First-principles data

r²SCAN gives zinc-blende BePo a conduction-band effective mass of 0.35 m₀. r2SCAN+rVV10 predicts that rhombohedral SrNiH6 in R-3m, rhombohedral has a conduction-band effective mass of 0.44 m₀. r²SCAN predicts that Bi3SbO2S4 in Cm (remark: doubtful) has a conduction-band effective mass of 0.50 m₀. r2SCAN+D3(BJ) predicts that a sheet of PH4Br in P4/nmm (2 layers) has a conduction-band effective mass of 0.84 m₀. rev-vdW-DF2 predicts that rhombohedral Ge2SeTe in R3m, rhombohedral (remark: doubtful: the gap is so narrow that the bands may be inverted) has a conduction-band effective mass of 0.22 m₀. PBEsol predicts that monoclinic Ga4NAsPSb in C2, monoclinic has a conduction-band effective mass of 0.06 m₀. PBEsol predicts that Cs2PbCd2Se4 in C2/m has a conduction-band effective mass of 0.41 m₀. LDA+U gives a two-dimensional (2D) nanosheet of trigonal MnS2O6F2 in P-3, trigonal (2 layers) a conduction-band effective mass of 0.64 m₀.